Computed values

| formula | symmetry | theory | remark | energy relative to the I4mm structure [meV/atom] |
|---|---|---|---|---|
| TiNbSb | #62 | vdW-DF3-opt1 | doubtful: it includes the strain energy of another functional's geometry | -17.44 |
| AuSnBi | #166 | r2SCAN | doubtful: it includes the strain energy of another functional's geometry | -59.53 |